Task: estimate the r²SCAN on HSE06 geometries result for a Mn<sub>Zr</sub> center in baddeleyite (zirconium oxide) (charge +2, spin 1/2, about C1 symmetry, nucleus: O with 1 Mn at 2.00 Å and 2 Zr at 2.33 to 2.50 Å, 2.0 Å from the atom with the most spin) (remark: the ground state is unsure; may be spin-contaminated; in a test radical the isotropic part was over 25% off the all-electron value).
Answer: isotropic ¹⁷O hyperfine constant A<sub>iso</sub> 105 MHz and anisotropic ¹⁷O hyperfine coupling constant b (A∥ = a + 2b) 115 MHz

Task: estimate the r2SCAN result for vanadium in place of an ruthenium atom in amorphous Ru<sub>50</sub>Zr<sub>50</sub> (mean over sites) (remark: this method missed its lab check; a learned potential made the glass; some hops end in hardly any well; some hops differ from the host atom's; sites were chosen for an easy hop of the host's atom).
Answer: relative activation energy for vacancy hopping vs Ru (barrier difference less binding) 0.37 eV

Q: What does rev-vdW-DF2 give for the surface reaction TiCl<sub>4</sub>* + SiH<sub>3</sub>* → TiCl<sub>3</sub>* + SiH<sub>3</sub>Cl* on the mixed Si/Ti-terminated C54-TiSi<sub>2</sub>(131) surface (axes a < b < c) (remark: this method puts whole depositions too far uphill)?
A: The reaction energy for separately adsorbed reactants and products is 0.11 eV.

Task: estimate the DD-PBE0 on HSE06 geometries result for the complex formed by vanadium incorporated on the silicon sublattice and the carbon vacancy in 4H-silicon carbide (4H polytype, charge +1, spin 1, on the hexagonal site of C and the hexagonal site of Si, about C3v symmetry, nucleus: V with 3 C at 2.01 to 2.02 Å, part of the defect and with the most spin) (remark: transition-metal guests' couplings missed their lab check; the orbital term is left out, and may be large).
Answer: ⁵¹V isotropic HFCC -40.1 MHz and b(⁵¹V) (A<sub>∥</sub> = a + 2b) 3.70 MHz

Q: What does HSE06 give for H interstitial near the interfaces of HfO<sub>2</sub> on SiO<sub>2</sub> on Si(110) (0.6 Å into the Si from interface 1, the upper (110) face of Si against SiO2, bonded to 1 Si at charge +1, bonded to 1 Si at charge -1, Fermi level at the VBM of Si, against H2 molecules) (remark: one site in one model; not checked against measurements)?
A: The defect formation energy in charge state +1 is 0.24 eV and the defect formation energy in charge state 0 is 1.53 eV.

Task: estimate the r2SCAN result for a Ga atom (bonded to 5 O; 3.69 Å from the defect) at an O vacancy holding one H (charge -1; as H on metal; the missing O was bonded to 2 Ga; nearest metals Ga at 1.9 Å, Ga at 2.3 Å, Zn at 2.6 Å, Ga at 2.9 Å and Zn at 3.0 Å) in amorphous oxide with a metal composition of In:Ga:Zn = 1:4:1 (remark: such values missed their lab check; a learned potential made the glass; metals trap two of the electrons, and in HSE06 such forms are almost never as stable as charge +1).
Answer: ⁷¹Ga quadrupole coupling C_Q (eQV_zz/h) 14.2 MHz and asymmetry parameter of the nuclear quadrupole interaction 0.34

Task: estimate the BEEF-vdW on rev-vdW-DF2 geometries result for an ordered monolayer of the alcohol C18H38O (R-OH → RO* + H*, R = octadecyl, H* on a surface anion) on bare rutile SnO2(110) (2.33 molecules per nm², 1 per cell) (remark: not checked against measurements; sensitive to the slab's thickness).
Answer: grafting energy per molecule from the vapour onto the ungrafted surface (favourable when negative) -2.62 eV

Q: What does r²SCAN on r²SCAN+rVV10 geometries give for the adsorbed product of the step N2H4 → NHNH2* + H* (N2H4 dissociates at a bond to H) on clean Ti(0001) (coverage 0.84 per nm²) (remark: the product may have lower forms)?
A: The surface work function in the presence of the adsorbate is 3.81 eV.

Q: What does TASK give for an interstitial O atom close to the interface between SiO<sub>2</sub> and 4H-SiC(11-20) (7.4 Å into the 4H-SiC from interface 2, bonded to 1 C + 2 Si at charge +2, bonded to 4 Si at charge -2) (remark: one site in one model; the same calculation in HSE06 missed its lab check)?
A: The effective Hubbard correlation energy U of the defect at charge +1 is 0.45 eV and the effective Hubbard correlation energy U of the defect at charge 0 is 3.40 eV.

Task: estimate the ωB97X-D3(BJ) result for the initial complex formed between PtCl2(CO) and H2S in the gas phase before the oxidative-addition step that yields PtH(SH)Cl2(CO) (S = 0).
Answer: length of the S–H bond that is cleaved in the reaction 1.35 Å, S-H MBO (bond broken on reaction) 0.95, Pt-S internuclear distance for the bond formed in going from reactants to products 2.34 Å, MBO(Pt–S) for the bond formed during the reaction 0.63, Pt-H internuclear distance for the bond formed in going from reactants to products 2.91 Å and MBO(Pt–H) for the bond formed during the reaction 0.00

Q: What does harmonic transition-state theory on RPBE//rev-vdW-DF2 give for the reaction (CH3)2NNH2* → N(CH3)2* + NH2* on Rh(111) precovered with 2.5 Me-amd per nm² (1.57 nm² cell, Me-amd: N,N'-dimethylacetamidinate) (remark: may be too fast, as any rise to the separated fragments isn't counted; the reactant is unbound in this method, so this means little)?
A: The log10 of the rate constant of the forward reaction in s⁻¹ at 200 °C is 9.3, the log10 of the rate constant of the forward reaction in s⁻¹ at 300 °C is 10.0 and the log10 of the rate constant of the forward reaction in s⁻¹ at 400 °C is 10.6.

Q: What does r2SCAN give for polar o-Hf<sub>0.5</sub>Zr<sub>0.5</sub>O<sub>2</sub> with 3.12% of the cations replaced by Sr and 1.56% of the O sites left vacant as compensation ((111) film at +2% biaxial strain, one quasi-random Zr16Hf15SrO63 cell, uniform polarization reversal through the tetragonal structure) (remark: the same calculation in r2SCAN+rVV10 missed its lab check; the tetragonal structure is no minimum here, so the path may pass by others; real films switch at far lower fields)?
A: The forward-switching intrinsic E<sub>c</sub>, from the steepest gradient of the energy–polarization path is 8.4 MV/cm and the intrinsic E<sub>c</sub> from the steepest slope of the path (backward) is 3.7 MV/cm.

Task: estimate the LDA result for wurtzite AlN with Li on 4.17% of the cation sites and P on 4.17% of the cation sites (stress-free, one quasi-random Al44Li2P2N48 cell, lowest unconstrained path found for polarization reversal in 48 formula units) (remark: not checked against measurements).
Answer: energy barrier for polarization reversal 84.5 meV per formula unit

Q: What does LDA give for polar orthorhombic (Pca21) Hf0.5Zr0.5O2 with Ag on 6.25% of the cation sites and compensating vacancies on 4.69% of the O sites (stress-free, one quasi-random Hf15Zr15Ag2O61 cell) (remark: not checked against measurements)?
A: The Hill-averaged bulk modulus is 201 GPa and the Hill shear modulus, G<sub>H</sub> is 85 GPa.

Q: What does PW6B95-D3(BJ)//ωB97X-D3(BJ) give for the Ir(Me-amd)(CO)<sub>2</sub> + SiH<sub>2</sub>Cl<sub>2</sub> → Ir(Me-amd)(SiH<sub>2</sub>Cl)Cl(CO)<sub>2</sub> oxidative addition in the gas phase (Me-amd: N,N'-dimethylacetamidinate) (remark: the same calculation in ωB97M-V missed its lab check on activation energies)?
A: The enthalpic barrier at 298 K from infinitely separated reactants along the singlet reaction path is 66.6 kJ/mol.

Task: estimate the rev-vdW-DF2 result for Ir(C2H4)2(acac) adsorbed on Ir(211) precovered with 1.6 acac per nm² (1.82 nm² cell, acac: acetylacetonate) (remark: this method missed its lab check on clean surfaces; the layer has a lower arrangement that the search missed; the search may have missed a lower arrangement of the layer).
Answer: adsorbate binding energy (negative = attractive) -2.32 eV